Formula  Symmetry  Theory  Formation energy per atom [eV per atom]
tetragonal Cd4ZnS5  I-4m2, no. 119  GGA-PBEsol  -0.67
monoclinic MgPb2I6  C2/m, no. 12  rVV10  -1.11